DFT results

Q: What does HSE06 hybrid DFT give for LiTlPuBr6 (space group No. 163)?
A: The calculated least direct gap is 1.57 eV.

Task: estimate the HSE06 hybrid DFT result for K2C4O2S2·2H2O (space group P21/c).
Answer: calculated least direct gap 1.98 eV and calculated band gap with spin-orbit coupling 1.98 eV

Task: estimate the r2SCAN+rVV10 result for LiSrScCl6 (space group No. 163).
Answer: calculated least direct gap 4.50 eV

Q: What does HSE06 hybrid DFT give for Lu2SiAt2 (space group No. 166)?
A: The calculated least direct gap is 1.05 eV and the calculated band gap with spin-orbit coupling is 0.00 eV.

Q: What does HSE06 hybrid DFT give for Mg3PN (space group No. 127)?
A: The calculated least direct gap is 2.28 eV and the calculated band gap with spin-orbit coupling is 2.27 eV.

Task: estimate the r2SCAN+rVV10 result for BaCdSbI (space group No. 166).
Answer: calculated least direct gap 0.45 eV and calculated band gap with spin-orbit coupling 0.26 eV

Q: What does HSE06 hybrid DFT give for AcNiRhO6 (space group No. 149)?
A: The calculated least direct gap is 1.72 eV.

Q: What does HSE06 hybrid DFT give for K2LiPdF6 (space group No. 139)?
A: The calculated least direct gap is 2.69 eV.

Q: What does HSE06 hybrid DFT give for Ba2MnRuO6 (space group No. 139)?
A: The calculated least direct gap is 1.50 eV.

Task: estimate the HSE06 hybrid DFT result for MgTa2(P2O7)3 (space group P21/c).
Answer: calculated least direct gap 5.36 eV, calculated band gap with spin-orbit coupling 5.22 eV and calculated least direct gap with spin-orbit coupling 5.27 eV

Q: What does HSE06 hybrid DFT give for Ca3Mn2Si3O12 (space group No. 88)?
A: The calculated least direct gap is 2.97 eV.

Q: What does HSE06 hybrid DFT give for KPbScBr6 (space group No. 163)?
A: The calculated least direct gap is 4.30 eV, the calculated band gap with spin-orbit coupling is 3.94 eV and the calculated least direct gap with spin-orbit coupling is 3.94 eV.